According to r2SCAN, Ba2Mo2N5 in C2/m has an elastic stiffness constant C44 of 57.2 GPa, an elastic stiffness constant C55 of 56.8 GPa, an elastic stiffness constant C66 of 67.0 GPa, an elastic stiffness constant C15 of -9.5 GPa, an elastic stiffness constant C25 of 23.4 GPa and an elastic stiffness constant C35 of -6.8 GPa.
At the r2SCAN level, Au2PdAl in Fmmm, #69 shows an elastic stiffness constant C11 of 190 GPa, an elastic stiffness constant C12 of 135 GPa, an elastic stiffness constant C13 of 127 GPa, an elastic stiffness constant C22 of 193 GPa, an elastic stiffness constant C23 of 116 GPa and an elastic stiffness constant C33 of 219 GPa.
According to r2SCAN, NbNi2Si2 in I4/mmm, #139 has an elastic stiffness constant C11 of 294 GPa, an elastic stiffness constant C12 of 158 GPa, an elastic stiffness constant C13 of 160 GPa, an elastic stiffness constant C33 of 336 GPa, an elastic stiffness constant C44 of 93.4 GPa and an elastic stiffness constant C66 of 135 GPa.
According to r2SCAN, Na2SiP2 in Ibam has an elastic stiffness constant C11 of 44.7 GPa, an elastic stiffness constant C12 of 38.0 GPa, an elastic stiffness constant C13 of 14.5 GPa, an elastic stiffness constant C22 of 59.5 GPa, an elastic stiffness constant C23 of 11.3 GPa and an elastic stiffness constant C33 of 84.9 GPa.
According to r2SCAN, Ti2MnPt in P4/mmm, #123 has an elastic stiffness constant C11 of 307 GPa, an elastic stiffness constant C12 of 143 GPa, an elastic stiffness constant C13 of 152 GPa, an elastic stiffness constant C33 of 329 GPa, an elastic stiffness constant C44 of 70.4 GPa and an elastic stiffness constant C66 of 72.6 GPa.
At the r2SCAN level, AgRuF5 in C2/c shows an elastic stiffness constant C44 of 13.5 GPa, an elastic stiffness constant C55 of 25.5 GPa, an elastic stiffness constant C66 of 6.5 GPa, an elastic stiffness constant C15 of 5.1 GPa, an elastic stiffness constant C25 of -4.4 GPa and an elastic stiffness constant C35 of 7.7 GPa.
According to r2SCAN+rVV10, ordered Hg0.5Cd0.5Se in Cm, #8 has an elastic stiffness constant C44 of 18.1 GPa, an elastic stiffness constant C55 of 14.6 GPa, an elastic stiffness constant C66 of 9.7 GPa, an elastic stiffness constant C15 of 2.4 GPa, an elastic stiffness constant C25 of 5.3 GPa and an elastic stiffness constant C35 of -7.5 GPa.
According to r2SCAN, Mg3Zn8Ga in R3m, #160 has an elastic stiffness constant C11 of 110 GPa, an elastic stiffness constant C12 of 55.8 GPa, an elastic stiffness constant C13 of 50.7 GPa, an elastic stiffness constant C33 of 119 GPa, an elastic stiffness constant C44 of 16.3 GPa and an elastic stiffness constant C14 of -7.7 GPa.
According to r2SCAN, ordered Sc2AsSe0.5S0.5 in P2/m, #10 has an elastic stiffness constant C44 of 74.7 GPa, an elastic stiffness constant C55 of 74.5 GPa, an elastic stiffness constant C66 of 61.6 GPa, an elastic stiffness constant C15 of -20.1 GPa, an elastic stiffness constant C25 of 18.0 GPa and an elastic stiffness constant C35 of -0.4 GPa.
At the r2SCAN+rVV10 level, rock-salt gadolinium monotelluride shows an elastic stiffness constant C11 of 171 GPa, an elastic stiffness constant C12 of 12.6 GPa and an elastic stiffness constant C44 of 8.7 GPa.
At the r2SCAN level, Ca2Ni7InP3 in I-4m2 shows an elastic stiffness constant C11 of 220 GPa, an elastic stiffness constant C12 of 67.4 GPa, an elastic stiffness constant C13 of 117 GPa, an elastic stiffness constant C33 of 195 GPa, an elastic stiffness constant C44 of 71.6 GPa and an elastic stiffness constant C66 of 40.3 GPa.
According to r2SCAN, Sr4CaYCu4Ga2O14 in C2 has an elastic stiffness constant C46 of -2.7 GPa.